First-principles data

Q: What does DFT-r2SCAN give for polar o-ZrO2 with 6.25% of the cations replaced by In and 1.56% of the O sites left vacant as compensation (Zr30In2O63 SQS supercell, one configuration, matched to the polar phase's (111) plane at -2% biaxial strain, own lowest-energy orientation) (remark: not checked against measurements)?
A: The energy referenced to the polar Pca21 film is 0.0 meV per formula unit.

Task: estimate the DFT-r2SCAN result for tetragonal (P42/nmc) Hf0.5Zr0.5O2 with Zn on 3.12% of the cation sites and compensating vacancies on 1.56% of the O sites (clamped to the polar phase's (111) plane at -2% biaxial strain, in its own lowest orientation, one quasi-random Zr16Hf15ZnO63 cell) (remark: the same calculation in r2SCAN+rVV10 missed its lab check; the tetragonal cell is distorted, and is tetragonal only on average).
Answer: energy referenced to the polar Pca21 film 10.3 meV per formula unit

Task: estimate the HSE06 on r²SCAN+rVV10 geometries result for charge-compensated Y-doped tetragonal ZrO2 (P42/nmc) with Y on 12.5% of cation sites and vacancies on 3.12% of O sites (Zr28Y4O62 SQS supercell, one configuration, matched to the polar phase's (001) plane at +2% biaxial strain, own lowest-energy orientation) (remark: the same calculation in r2SCAN+rVV10 missed its lab check; a more distorted form of the stress-free polar phase is lower; the tetragonal cell is distorted, and is tetragonal only on average).
Answer: energy referenced to the polar Pca21 film -18.4 meV per formula unit

Task: estimate the r²SCAN+rVV10 result for La:ZrO2 in the antipolar Pbca phase, 6.25 cation% La, with compensating V_O on 1.56% of O sites (Zr30La2O63 SQS supercell, one configuration, matched to the polar phase's (001) plane at -1% biaxial strain, own lowest-energy orientation) (remark: not checked against measurements).
Answer: energy referenced to the polar Pca21 film -11.4 meV per formula unit

Task: estimate the DFT-r2SCAN result for polar orthorhombic (Pca21) HfO2 with Al on 12.5% of the cation sites and compensating vacancies on 3.12% of the O sites (clamped to the polar phase's (111) plane at -2% biaxial strain, in its own lowest orientation, one quasi-random Hf28Al4O62 cell) (remark: not checked against measurements; a more distorted form of the stress-free polar phase is lower).
Answer: energy referenced to the polar Pca21 film 0.0 meV per formula unit

Task: estimate the DFT (LDA) result for Lu:Hf0.5Zr0.5O2 in the antipolar Pbca phase, 6.25 cation% Lu, with compensating V_O on 1.56% of O sites (Hf15Zr15Lu2O63 SQS supercell, one configuration, matched to the polar phase's (111) plane at 0% biaxial strain, own lowest-energy orientation) (remark: not checked against measurements).
Answer: energy referenced to the polar Pca21 film -12.6 meV per formula unit

Q: What does HSE06 on r²SCAN+rVV10 geometries give for polar orthorhombic (Pca21) HfO2 with uncompensated vacancies on 3.12% of the O sites (clamped to the polar phase's (001) plane at -2% biaxial strain, in its own lowest orientation, Hf32O62 cell) (remark: not checked against measurements)?
A: The energy referenced to the polar Pca21 film is -31.6 meV per formula unit.

Task: estimate the DFT (LDA) result for antiferroelectric orthorhombic (Pbca) ZrO2 doped with nitrogen at 3.12% of the anion sites and compensated by vacancies at 1.56% of the oxygen sites (lattice-matched to the (001) plane of the polar phase at 0% biaxial strain, in its own lowest-energy orientation, Zr32O61N2 supercell) (remark: not checked against measurements).
Answer: energy referenced to the polar Pca21 film -8.8 meV per formula unit

Q: What does r²SCAN+rVV10 give for Ca:Hf0.5Zr0.5O2 in the antipolar Pbca phase, 6.25 cation% Ca, with compensating V_O on 3.12% of O sites (Hf15Zr15Ca2O62 SQS supercell, one configuration, matched to the polar phase's (111) plane at -2% biaxial strain, own lowest-energy orientation) (remark: not checked against measurements)?
A: The energy referenced to the polar Pca21 film is -23.6 meV per formula unit.

Task: estimate the HSE06 on r²SCAN+rVV10 geometries result for polar orthorhombic (Pca21) Hf0.5Zr0.5O2 with Mg on 6.25% of the cation sites and compensating vacancies on 3.12% of the O sites (clamped to the polar phase's (111) plane at -2% biaxial strain, in its own lowest orientation, one quasi-random Hf15Zr15Mg2O62 cell) (remark: not checked against measurements).
Answer: energy referenced to the polar Pca21 film 0.0 meV per formula unit

Q: What does r²SCAN+rVV10 give for zinc-doped ZrO2, monoclinic P21/c polymorph, 3.12% cation-site substitution, 1.56% of O sites vacant as compensation (Zr31ZnO63 SQS supercell, one configuration, matched to the polar phase's (001) plane at -2% biaxial strain, own lowest-energy orientation) (remark: not checked against measurements)?
A: The energy referenced to the polar Pca21 film is -24.7 meV per formula unit.

Q: What does DFT (LDA) give for antipolar orthorhombic (Pbca) HfO2 with Ti on 6.25% of the cation sites (clamped to the polar phase's (111) plane at -2% biaxial strain, in its own lowest orientation, one quasi-random Hf30Ti2O64 cell) (remark: not checked against measurements)?
A: The energy referenced to the polar Pca21 film is -25.5 meV per formula unit.

Q: What does DFT-PBEsol give for polar orthorhombic (Pca21) HfO2 with N on 3.12% of the anion sites and compensating vacancies on 1.56% of the O sites (clamped to the polar phase's (111) plane at 0% biaxial strain, in its own lowest orientation, Hf32O61N2 cell) (remark: not checked against measurements)?
A: The energy referenced to the polar Pca21 film is 0.0 meV per formula unit.

Task: estimate the HSE06 on r²SCAN+rVV10 geometries result for polar orthorhombic (Pca21) Hf0.5Zr0.5O2 with Be on 3.12% of the cation sites and compensating vacancies on 1.56% of the O sites (clamped to the polar phase's (001) plane at +2% biaxial strain, in its own lowest orientation, one quasi-random Zr16Hf15BeO63 cell) (remark: not checked against measurements).
Answer: energy referenced to the polar Pca21 film -14.8 meV per formula unit

Task: estimate the DFT (LDA) result for polar o-HfO2 with 6.25% of the cations replaced by Ca and 3.12% of the O sites left vacant as compensation (Hf30Ca2O62 SQS supercell, one configuration, matched to the polar phase's (111) plane at 0% biaxial strain, own lowest-energy orientation) (remark: not checked against measurements).
Answer: energy referenced to the polar Pca21 film 0.0 meV per formula unit

Q: What does DFT-r2SCAN give for Ti-alloyed polar Pca2₁ HfO2 with Ti on 12.5% of cation sites (Hf28Ti4O64 SQS supercell, one configuration, matched to the polar phase's (111) plane at +2% biaxial strain, own lowest-energy orientation) (remark: not checked against measurements)?
A: The energy referenced to the polar Pca21 film is 0.0 meV per formula unit.

Q: What does r²SCAN+rVV10 give for antipolar orthorhombic (Pbca) ZrO2 with uncompensated vacancies on 1.56% of the O sites (clamped to the polar phase's (111) plane at 0% biaxial strain, in its own lowest orientation, Zr32O63 cell) (remark: not checked against measurements)?
A: The energy referenced to the polar Pca21 film is -14.5 meV per formula unit.

Task: estimate the HSE06 on r²SCAN+rVV10 geometries result for polar orthorhombic (Pca21) ZrO2 with La on 6.25% of the cation sites and Ta on 6.25% of the cation sites (clamped to the polar phase's (001) plane at +2% biaxial strain, in its own lowest orientation, one quasi-random Zr28La2Ta2O64 cell) (remark: not checked against measurements).
Answer: energy referenced to the polar Pca21 film -10.8 meV per formula unit